First-principles data

| crystal | space group | method | direction-averaged hole mass mh (harmonic mean) [m0] |
|---|---|---|---|
| AgZnAlSe3 | Cm, no. 8 | r2SCAN+D3(BJ) | 0.913 |